Simulation summary

tetragonal ordered Cd0.5Zn0.5O (P-4m2, #115), +0.75% uniaxial strain along [100]
functional: GGA-PBEsol
energy difference ΔE with respect to the unstrained lattice: 0.174 meV per atom
uniaxial stress (tension positive): 0.568 GPa

tetragonal CaPbTi2O6 (P4mm, #99), +1.5% uniaxial strain along [110], other dimensions held
functional: GGA-PBE
remark: doubtful
electron band mass: 0.92 mₑ

tetragonal Ga4P2AsSb (I-4, #82), +1.6% biaxial strain in the (110) plane
functional: HSE06@PBE
theoretical lowest direct band-gap energy E_dir: 1.218 eV

orthorhombic Co2TaGe2 (Pbcm, #57)
functional: GGA-PBE
ΔHf: -0.2 eV/atom

hexagonal Zr6MnTe2 (P-62m, #189), -3% biaxial strain in the (10-10) plane
functional: GGA-PBE
mean atomic volume: 21 Å^3/atom

monoclinic Lu4AlNbO10 (Cc, #9), -3.6% biaxial strain in the (100) plane
functional: RPBE
theoretical E_gap: 3.6 eV

monoclinic RuPtGeSi (P2_1, #4)
functional: GGA-PBE
ΔHf: -0.4 eV/atom

hexagonal CaCdGeSe3 (P-6, #174)
functional: GGA-PBE
density: 4.711 g/cm³
mean NN distance: 2.707 Å
unit cell dimension a: 7.037 Å
unit cell dimension c: 3.797 Å
⟨d⟩ from the Cd site to its 6 NNs: 2.877 Å

rhombohedral CoNiSi4 (R-3m, #166), +2% biaxial strain in the (0001) plane
functional: r²SCAN
unit cell dimension a: 3.843 Å
unit cell dimension c: 18.29 Å
density: 4.899 g/cm³
mean NN distance: 2.302 Å
shortest Ni–neighbor distance in the first coordination shell: 2.342 Å
d_max from Ni to its first coordination shell: 2.351 Å

rhombohedral MoAg (R-3m, #166)
functional: GGA-PBE
average DOS within approximately ±0.2 eV of the Fermi level: 0.728 states/eV per atom

trigonal Sn2S2SeTe (P3m1, #156), P3m1 order with 10% unlike pairs
functional: LDA
average DOS within approximately ±0.4 eV of the Fermi level: 0.274 states/eV per atom

tetragonal Ga2AlPAs2 (I-4m2, #119)
functional: optB88-vdW
remark: without LO-TO splitting
top zone-centre optical mode: 380 cm^-1

orthorhombic TaVO5 (Pmn2_1, #31)
functional: GGA-PBE
theoretical E_gap: 1.6 eV

orthorhombic Ta3W2C5 (Immm, #71)
functional: GGA-PBE
unit cell dimension a: 3.127 Å
unit-cell parameter b: 4.434 Å
unit cell dimension c: 15.73 Å
density: 14.78 g/cm³
mean NN distance: 2.208 Å
shortest W–neighbor distance in the first coordination shell: 2.200 Å

monoclinic In4Sb3I3 (P2/m, #10), -2.25% biaxial strain in the (001) plane
functional: PET-MAD-S 1.6 (machine-learned potential)
energy difference ΔE with respect to the unstrained lattice: 5.389 meV per atom
direction-averaged in-plane stress σip (positive for tension): -1.130 GPa

Na3As-type Na3Sb
functional: GGA-PBE
theoretical E_gap: 0.5 eV
expt.: band gap = 1.1 eV (α)